[r²SCAN+rVV10] substrate-free HfO2 film 6 cation layers thick, cut parallel to the (-111) plane of the monoclinic P21/c crystal, clean surfaces, 2 Dy substituting for Hf and 1 O vacancy per 44 Å² cell, dopants in the surface cation layer (remark: not checked against measurements): mean change on doping in the bond vectors of cation layer 1, counted from the face near the dopants = 0.45 angstrom, mean change on doping in the bond vectors of cation layer 2, counted from the face near the dopants = 0.08 angstrom, mean change on doping in the bond vectors of cation layer 3, counted from the face near the dopants = 0.02 angstrom, mean change on doping in the bond vectors of cation layer 4, counted from the face near the dopants = 0.01 angstrom, mean change on doping in the bond vectors of cation layer 5, counted from the face near the dopants = 0.01 angstrom, mean change on doping in the bond vectors of cation layer 6, counted from the face near the dopants = 0.01 angstrom
[PBEsol on HSE06 geometries] AlN, Y_Al–V_N center, charge -2, spin 1/2, about Cs symmetry, nucleus: N with 4 Al at 1.86 to 1.94 Å, 4.19 Å from the atom with the most spin, mean of 2 alike: ¹⁴N Fermi contact hyperfine constant = 5.07 MHz, nitrogen-14 anisotropic hyperfine parameter (A∥ − a)/2 = 0.71 MHz, ¹⁴N NQCC = -0.26 MHz, site spin magnetisation (Voronoi-cell integration) = 0.015 electrons
[HSE06 on r²SCAN geometries] amorphous oxide of Ga and Zn in the atomic ratio 1:5, O atom (bonded to 4 Zn at 1.94 to 2.09 Å), sample 3, generated by quenching, no defect introduced (remark: such values missed their lab check; a learned potential made the glass): ¹⁷O quadrupolar coupling constant C_Q = -2.62 MHz
[HSE] Ge, C_Ge–H_i center, at the measured lattice, charge 0, spin 1/2, about C3v symmetry, nucleus: Ge with 4 Ge at 2.43 to 2.45 Å, 3.78 Å from the atom with the most spin, mean of 3 alike (remark: the isotropic part lacks core polarization): isotropic hyperfine coupling A_iso of the ⁷³Ge nucleus = -16.7 MHz, b(⁷³Ge) (hyperfine tensor with A∥ = a + 2b) = -1.68 MHz
[ωB97M-V//ωB97X-D3(BJ)] gas-phase proton-transfer reaction Rh(CH2CHCH2)(CO)2 + PH3 → Rh(PH2)(CO)2 + CH3CHCH2: Eckart tunneling correction factor for the highest transition state at 100 °C = 1.5, Eckart tunneling correction factor for the highest transition state at 200 °C = 1.3, Eckart tunneling correction factor for the highest transition state at 300 °C = 1.2, Eckart tunneling correction factor for the highest transition state at 400 °C = 1.1
[G0W0@ωB97X-D3(BJ)//ωB97X-D3(BJ)] gaseous SiCl2(OiPr), name: dichloro(isopropoxo)silicon (remark: not checked against measurements): EB of occupied level 13 (numbered from the HOMO, degenerate levels grouped) = 14.5 eV, EB of occupied level 14 (numbered from the HOMO, degenerate levels grouped) = 15.5 eV, EB of occupied level 15 (numbered from the HOMO, degenerate levels grouped) = 15.8 eV, EB of occupied level 16 (numbered from the HOMO, degenerate levels grouped) = 16.1 eV, EB of occupied level 17 (numbered from the HOMO, degenerate levels grouped) = 16.3 eV, EB of occupied level 18 (numbered from the HOMO, degenerate levels grouped) = 18.0 eV
[rev-vdW-DF2] SiBr2Cl2(ads) → SiBr2Cl(ads) + Cl(ads) on HfSi(210) (Si termination, b < c < a setting) (remark: this method missed its lab check; the saddle is mainly another motion than the bond's breaking): forward activation barrier from the adsorbed reactant = 0.27 eV, apparent activation energy relative to the gas-phase reactant = -0.57 eV
[HISS] InGaZnO4 in P2/m, Ga_Zn–W_In center, cation-ordered model, 6-fold O-coordinated In site, mean neighbour distance 2.19 Å, spin moment 1 μB at charge +3 and 2 μB at charge +2 (remark: the pair isn't bound at some charges; such values missed their lab check): emission FWHM at 0 K for hole capture in charge state +2 = 0.52 eV
[HSE06 on r²SCAN geometries] amorphous In-Ga-Zn oxide (In:Ga:Zn = 1:3:6), O atom (bonded to 1 In, 1 Ga and 2 Zn at 1.86 to 2.18 Å), defect-free, quenched sample 7 (remark: such values missed their lab check; a learned potential made the glass): ¹⁷O quadrupolar coupling constant C_Q = 2.79 MHz
[RPBE//rev-vdW-DF2] atomic F adsorbed on Si-terminated TaSi2(10-12) precovered with 15.7 Si per nm², 1.53 nm² cell (remark: the same calculation in rev-vdW-DF2 missed its lab check on clean surfaces; the layer has a lower arrangement that the search missed; the layer is metastable): binding energy to the surface (negative if bound) = -5.10 eV
[r²SCAN+rVV10//rev-vdW-DF2] Hf(HCl)Cp2(NH)Cl adsorbed on Hf/N-terminated HfN(100) (remark: the same calculation in rev-vdW-DF2 missed its lab check; an adsorbate's ring lies on the surface, and has nearly left its metal): ΔEf (vs. Hf(s), CH4(g), HCl(g), NH3(g), H2(g)) = 4.89 eV
[r²SCAN] amorphous In-Ga-Zn oxide (In:Ga:Zn = 5:1:6), O atom (bonded to 2 In and 2 Zn at 2.09 to 2.26 Å), defect-free, quenched sample 5 (remark: such values missed their lab check; a learned potential made the glass): ¹⁷O quadrupolar coupling constant C_Q = 4.57 MHz, quadrupole asymmetry parameter η = 0.80
[PBEsol ΔSCF on r²SCAN geometries] zinc-blende ZnS in F-43m, vacancy of S next to a vacancy of S, charge -2, atom: S with 4 Zn at 2.30 to 2.86 Å, 3.6 Å from the defect (remark: such values missed their lab check, which had only other elements): change in sulfur 2p binding energy from its perfect-crystal value = -1.04 eV
[RPBE on r²SCAN geometries] Pd2Si in P-62m, V_Pd[0] center, chemical potentials bounded by the elemental phases or spontaneous vacancy formation, competing compounds not considered (remark: not checked against measurements): energy of formation at Pd-rich chemical potentials = 1.44 eV, energy of formation at Si-rich chemical potentials = 0.45 eV
[r²SCAN on HSE06 geometries] 4H-SiC, B_Si–Cl_C center, 4H polytype, charge +1, spin 1/2, on the hexagonal site of C and the quasi-cubic site of Si, about C1 symmetry, nucleus: Si with 4 C at 1.89 to 1.90 Å and 1 Si at 2.64 Å, 2.64 Å from the atom with the most spin: site spin magnetisation (Voronoi-cell integration) = 0.051 electrons
[ωB97M-V/SMD//B3LYP-D4] the aqueous oxidation of the Si-Si bond of Si(SiH3)2(OH)-SiH3 (a cluster model of silicon) by H2O2, 4 further explicit waters, etchant at 1 mol/L, an alternative to the lowest path found, multistep oxidation (remark: this method missed its lab check): Gibbs free energy barrier at 25 °C (largest rise from the reactants or any preceding minimum) = 92.2 kJ/mol